Calculated properties

tetragonal tantalum niobium oxide TaNb2O6 (space group P42/mnm); HSE06; calculated bandgap energy 0.0 eV
orthorhombic zirconium sulfide ZrS2 (space group Cmc21); HSE06+D3(BJ); calculated bandgap energy 1.8 eV [experiment: ZrS2 (P-3m1): band gap = 1.7 eV]
monoclinic Hf2VSe2S4 (space group C2/m); HSE06 (remark: doubtful); calculated bandgap energy 0.2 eV
tetragonal rubidium calcium chloride RbCaCl3 (space group P4/mbm), (101) surface, 8.7 Å thick; PBEsol; calculated bandgap energy 4.8 eV